Computed values

CaMgBr$_{4}$ (space group C2/m, monoclinic) / r2SCAN+rVV10 / m$_{e}$* 0.40 m_e
Ra$_{2}$PtH$_{4}$ (space group I4/mmm, tetragonal) / DFT (r2SCAN) / m$_{e}$* 0.56 m_e
C$_{13}$H$_{9}$IN$_{2}$O$_{6}$ (space group P$\bar{1}$, triclinic) / r2SCAN+rVV10 / m$_{e}$* 13.00 m_e
GaAl$_{2}$VO$_{6}$ (space group R3, rhombohedral) / r2SCAN+U / m$_{e}$* 23.00 m_e
Rb$_{2}$Hg(CO$_{3}$)$_{2}$ (space group C2/m, monoclinic) / DFT (r2SCAN) / m$_{e}$* 0.82 m_e
CoAlW$_{2}$O$_{8}$ (space group P$\bar{1}$, triclinic) / r2SCAN+U / m$_{e}$* 11.00 m_e
CuP$_{4}$Se$_{3}$Cl (space group P2$_{1}$/c, monoclinic) / r2SCAN+rVV10 / m$_{e}$* 3.90 m_e
SiO2 (space group Ibam) / DFT (r2SCAN) / m$_{e}$* 0.51 m_e [measured: SiO2 (amorphous): electron mass 0.5 m_e (film, tunnelling effective mass, thermally grown thin oxide, Fowler-Nordheim tunnelling)]
Cs$_{2}$PuI$_{4}$Br$_{2}$ (space group C2/m, monoclinic) / r2SCAN+rVV10 / m$_{e}$* 16.00 m_e
CuTa$_{2}$O$_{6}$ (space group P4$_{2}$/mnm, tetragonal) / hybrid DFT (HSE06) / m$_{e}$* 1.30 m_e
Fr$_{2}$SnBrCl$_{5}$ (space group I4mm, tetragonal) / r2SCAN+rVV10 / m$_{e}$* 0.56 m_e
NaCaYCdF8 (space group I-4m2) / DFT (r2SCAN) / m$_{e}$* 0.64 m_e
Zn$_{2}$Sn$_{3}$O$_{8}$ (space group C2/m, monoclinic) / DFT (r2SCAN) / m$_{e}$* 0.25 m_e
CaBiRuO$_{6}$ (space group P$\bar{3}$1c, trigonal) / DFT (r2SCAN) / m$_{e}$* 1.50 m_e
C$_{14}$H$_{8}$Cl$_{2}$ (space group P$\bar{1}$, triclinic) / r2SCAN+rVV10 / m$_{e}$* 2.80 m_e
C$_{13}$H$_{9}$N$_{3}$O$_{6}$S$_{4}$ (space group P$\bar{1}$, triclinic) / r2SCAN+rVV10 / m$_{e}$* 22.00 m_e